| Compound | Symmetry | Method | Result |
|---|---|---|---|
| K₄O₁₂Br | No. 204 | r2SCAN | electron effective mass mn* (density of states) 2.1 m₀; NC (300 K) 7.9e+19 per cm³; gap to the next-higher conduction band in the same spin channel 0.10 eV; exchange splitting between the conduction band minima of the two spin channels 0.09 eV; effective hole mass 5.9 m₀; valence band DOS mass 4.9 m₀ |
| Ga₃V₁₂Ge | No. 47 | r2SCAN | E_form -0.3 eV/atom |
| Ir₅V₃ | No. 65 | r2SCAN | incompressibility 311 GPa |
| RuLa₃Ca₂ | No. 71 | r2SCAN | E_form -0.1 eV/atom |
| Bi₃AsTe₃ | No. 11 | r2SCAN+rVV10 shifted to the HSE06 gap | RI at 589 nm (12° from the c axis) 2.61; index of refraction along b at a wavelength of 589 nm 3.78; refractive index at 589 nm in a direction 13° from the a axis 4.19 |
| C32H36N8O2Tl2 | P-1 | r2SCAN+rVV10 | stiffness coefficient c24 2.3 GPa; stiffness coefficient c25 -1.3 GPa; stiffness coefficient c26 -0.1 GPa; stiffness coefficient c34 -0.3 GPa; stiffness coefficient c35 2.4 GPa; stiffness coefficient c36 -0.7 GPa |
| HfS₂ (hafnium(IV) sulfide) | No. 166 | r2SCAN+rVV10 | absolute value of the nuclear quadrupole coupling constant of sulfur 0.860 MHz; max. NQR freq. (S) 0.430 MHz |
| Zn₁₅Ru | No. 187 | r2SCAN | modulus of elasticity in shear 43.4 GPa; E 115 GPa; Poisson's ratio 0.32; ρ 8.08 g/cc; bulk modulus B 108 GPa; universal anisotropic index 0.01 |
| AuAg₅Ba₆ | No. 65 | r2SCAN | ρλ along the worst axis 14.7 ×10⁻¹⁶ Ω m² |
| InSeCl (indium selenochloride) | No. 14 | r2SCAN+rVV10 | number of electrons in occupied 5s states per In atom 1.0; indium 5s band centre (filled states only, valence band top at zero) -5.32 eV; number of electrons in occupied 5p states per In atom 1.5; number of electrons in occupied 4p states per Se atom 4.4; selenium 4p band centre (filled states only, valence band top at zero) -1.56 eV; number of electrons in occupied 3p states per Cl atom 5.4 |
| LiAgSrCl4 | Imma | HSE06 | theoretical E_gap 4.7 eV |
| InAg₂Ce | No. 225 | r2SCAN | average QTAIM charge of Ce 1.44 e; average QTAIM charge of Ag -0.65 e; average QTAIM charge of In -0.15 e |
| Mg(AsF₆)₂ (magnesium hexafluoroarsenate) | No. 2 | r2SCAN+rVV10 | valence band DOS mass 23 m₀; effective density of states for holes at T = 300 K 2.8e+21 per cm³; energy separation ΔE to the next valence band 0.00 eV |
| Hf₃S₄ | No. 65 | r2SCAN | ρλ along the worst axis 15.7 ×10⁻¹⁶ Ω m² |
| Ca3AgGa3 | C2/m | r2SCAN | imaginary dielectric function ε2 (interband only) at 0.5 eV 64; imaginary dielectric function ε2 (interband only) at 0.75 eV 37; imaginary dielectric function ε2 (interband only) at 1 eV 25; imaginary dielectric function ε2 (interband only) at 1.25 eV 21; imaginary dielectric function ε2 (interband only) at 1.5 eV 21; imaginary dielectric function ε2 (interband only) at 2 eV 14 |
| ordered Zr₁.₅Ti₀.₅In | No. 65 | r2SCAN | intraband plasma frequency 2.24 eV; Fermi velocity vF (rms) 2.34 ×10⁵ m/s; ρλ 24.9 ×10⁻¹⁶ Ω m²; minimum plasma frequency 1.98 eV; max. plasma freq. 2.44 eV; ρλ product along the best axis 21.7 ×10⁻¹⁶ Ω m² |